| crystal | symmetry | case | method | remark | line energy of an isolated step (extrapolated from terraces 6.1 to 13.4 Å wide) [meV/Å] |
|---|---|---|---|---|---|
| RuAl | Pm-3m | step along [1-11] on the (110) surface, unreconstructed, one layer high | r²SCAN+rVV10 on rescaled PBEsol geometries | this method missed its lab check; run without spin, though a magnetic state lies lower | 169.2 |